optB88-vdW run on tetragonal barium yttrium tantalate, Ca atom occupying an Y lattice site, 1 in every 4 substituted (remark: doubtful: the moment doesn't fit the electron count, so bands are partly filled on this k-mesh) finished: net spin moment of the cell = 0.556 μB, largest spin moment on one atom = 0.035 μB
DD-PBE0 run on ilmenite-type magnesium titanate, Cu atom occupying a Ti lattice site, 12.5% Cu substitution finished: net spin moment of the cell = 1 μB